Simulation summary

With DFT (r2SCAN), we obtain for Cs2SnF4I2 (No. 139) a volume of 29.7 Å³ per atom.
With DFT (r2SCAN), we obtain for V3MnO8 (No. 8) a net moment of 0.50 μB per atom.
With MACE-MPA-0 (machine-learned potential), we obtain for ReO3 (P6/mmm) a lowest optical phonon at the zone centre (negative if imaginary) of 230.2 cm⁻¹.
With optB88-vdW, we obtain for Ti2TaVGe2 (No. 71) a volume of 16.2 Å³ per atom.